| Formula | Space group | System | Functional | DOS near EF (about ±0.2 eV) [states/eV per atom] |
|---|---|---|---|---|
| C54 TiGe2 | Fddd | (010) surface, 10.7 Å film | DFT-PBE | 0.520 |
| intermetallic TiTaAl4(100) surface | #10 | 6.0 Å film | DFT (LDA) | 0.579 |
| GeSbTi(100) surface | #129 | 7.4 Å film | DFT-PBEsol | 0.751 |
| titanium tantalum silicide TiTa2Si6 | #21 | (001) face, 13.1 Å film | DFT-PBE | 0.578 |